r²SCAN gives W₂GaSi₃ (P4mm) a volume of 14 Å³/atom. SevenNet-l3i5 (machine-learned potential) gives YRhNiB₂C (I4̄m2) a volume of 12 Å³/atom. MACE-MPA-0 (machine-learned potential) gives ordered CuIn₀.₅Ga₀.₅Te₂ (I4̄2m) a volume of 30 Å³/atom. HISS+SOC gives TaNb₃AsBi₃ (Pmm2) a volume of 21 Å³/atom.